crystal & space group & system & method & result & lab value \\
\hline
NbVRuAl & F-43m & - & PBE & mass density 7.42 g/cm^3; energy above the convex hull of competing phases 68 meV per atom; E$_{coh}$ 6.00 eV per atom; DOS at E$_F$ 0.26 per eV per atom & - \\
Li8Al4As & R-3m & - & PBE & mass density 1.94 g/cm^3; E$_{coh}$ 2.61 eV per atom; DOS at E$_F$ 0.13 per eV per atom & - \\
orthorhombic hafnium palladium silicide Hf$_3$Pd$_2$Si$_3$ & Cmcm, #63 & - & PBE & volume 17 Å³ per atom & - \\
orthorhombic beryllium vanadium oxide BeV$_2$O$_4$ & Pnma, #62 & - & r²SCAN & E$_{form}$ -2.7 eV per atom & - \\
ThP2O7 & R-3m & - & HSE06 & computed E$_g$^dir 7.05 eV & - \\
PbSe & I41/amd & - & HSE06 with spin-orbit coupling & computed band gap 1.0 eV & PbSe (cubic, Fm-3m): band gap 0.27 eV (300 K) \\
orthorhombic MgH$_5$B & I2$_1$2$_1$2$_1$, #24 & - & a fit to the RPA's screening (on r²SCAN's bands) & range-separation parameter of the model dielectric function 1.15 Å⁻¹ & - \\
Ag3NiF6 & P21/c & element: Ni & r²SCAN+U+V & average Hubbard interaction ⟨U⟩ by the linear-response (LR) method at the r2SCAN level 6.62 eV; mean linear-response V (metal–ligand, r2SCAN) 1.08 eV & - \\
tetragonal potassium nickel iodide K$_2$NiI$_6$ & P4/mnc, #128 & - & r²SCAN+rVV10 & volume 35 Å³ per atom & - \\
tetragonal potassium calcium aluminum fluoride KCaAlF$_6$ & P4$_2$/mmc, #131 & - & PBE & magnetic moment per atom 0.0 μB per atom & - \\
trigonal potassium indium tin sulfide KInSn$_2$S$_6$ & P$\bar{3}$1m, #162 & - & PBE & mass density 3.35 g/cm^3; E$_{coh}$ 3.43 eV per atom & KInSn2S6 (trigonal, R-3m): density 3.498 g/cm³ (X-ray density) \\
Be6As3P & Ia-3 & - & r²SCAN & E$_{form}$ -0.2 eV per atom & - \\